First-principles data

At the MS1 level, Ta2CrMo2Fe in C2/m (remark: doubtful: it includes the strain energy of another functional's geometry) shows a ΔE_mix vs. R-3m Ta2Cr3Fe and R-3m Ta2Mo3Fe of 10.92 meV/atom.
According to MS1, Ta2Cr2MoFe in C2/m (remark: doubtful: it includes the strain energy of another functional's geometry) has a ΔE_mix vs. R-3m Ta2Cr3Fe and R-3m Ta2Mo3Fe of 16.27 meV/atom.